Computed values

1. LiRu$_{2}$Sn (space group Fm$\bar{3}$m): DFT (r2SCAN) E$_{form}$ 0.1 eV per atom
2. LiTa$_{3}$N$_{4}$ (space group Pnnm): DFT (r2SCAN) calculated band gap 0.0 eV
3. Rb3W2Br9 (space group R3m): r2SCAN+rVV10 net spin moment 0.0 Bohr magnetons per atom
4. ScOs2B3 (space group Cmcm): DFT (r2SCAN) net spin moment 0.0 Bohr magnetons per atom
5. gadolinium orthoarsenate (space group Cmcm): r2SCAN+rVV10 E$_{form}$ -2.6 eV per atom
6. Lu2WO6 (space group Fddd): DFT (r2SCAN) E$_{form}$ -3.2 eV per atom
7. CoPd2AuSn4 (space group P2/m): DFT (r2SCAN) compression modulus 116 GPa
8. CsCu2F5 (space group I41md): r2SCAN+rVV10 max. atomic moment 0.74 μ_B, saturation magnetic polarisation J$_{s}$ 0.00 T, energetic preference for ferromagnetism over the lowest-lying alternative ordering -33 meV per magnetic atom
9. Li$_{6}$MgPb$_{2}$ (space group P3m1): DFT (r2SCAN) compression modulus 28 GPa
10. Ba$_{2}$Pt$_{9}$Ag$_{2}$Zn$_{6}$ (space group R$\bar{3}$m): DFT (r2SCAN) mass density 13.04 g/cm3, ΔE vs. competing phases 30 meV per atom, E$_{coh}$ per atom 4.27 eV per atom, DOS at the Fermi level 0.30 per eV per atom
11. SrMn$_{2}$Sb$_{2}$ (space group I4/mmm): r2SCAN+rVV10 volume per atom 26 Å³ per atom
12. Cs4Ni2O5 (space group C2/m): DFT (r2SCAN) volume per atom 24 Å³ per atom
13. KCaCl3 (space group Pnma): r2SCAN+rVV10 net spin moment 0.0 Bohr magnetons per atom
14. La$_{2}$ThSnS$_{3}$ (space group Cc): r2SCAN+rVV10 mass density 6.80 g/cm3, ΔE vs. competing phases 169 meV per atom, E$_{coh}$ per atom 5.83 eV per atom
15. Ag$_{5}$Cu$_{3}$S$_{4}$ (space group Pmm2): r2SCANh E$_{form}$ -0.2 eV per atom
16. NaCr$_{3}$V$_{2}$S$_{8}$ (space group Cm): DFT (r2SCAN) mass density 3.50 g/cm3, E$_{coh}$ per atom 4.33 eV per atom, DOS at the Fermi level 0.092 per eV per atom
17. U3Be2 (space group P6/mmm): DFT (r2SCAN) volume per atom 15 Å³ per atom
18. SiBrF$_{3}$ (space group R3m): hybrid DFT (HSE06) net spin moment 0.0 Bohr magnetons per atom
19. La$_{4}$Au$_{3}$Zn$_{4}$Si$_{3}$ (space group Amm2): DFT (r2SCAN) ΔE vs. competing phases 30 meV per atom, E$_{coh}$ per atom 3.99 eV per atom, DOS at the Fermi level 0.53 per eV per atom
20. Li$_{4}$OsIr (space group P6$_{3}$/mmc): DFT (r2SCAN) volume per atom 14 Å³ per atom
21. ZnNi$_{2}$O$_{4}$ (space group I4$_{1}$/amd): DFT (r2SCAN) calculated band gap 0.0 eV
22. Sr2MgO2Cl2 (space group I4/mmm): r2SCAN+rVV10 mass density 4.06 g/cm3, ΔE vs. competing phases 23 meV per atom, E$_{coh}$ per atom 5.00 eV per atom
23. Lu$_{2}$Ir$_{5}$B$_{4}$ (space group Fmmm): DFT (r2SCAN) net spin moment 0.0 Bohr magnetons per atom
24. Li$_{2}$Rh$_{3}$B$_{2}$ (space group Pbam): DFT-PBE mass density 7.31 g/cm3, ΔE vs. competing phases -100 meV per atom, E$_{coh}$ per atom 5.20 eV per atom, DOS at the Fermi level 0.17 per eV per atom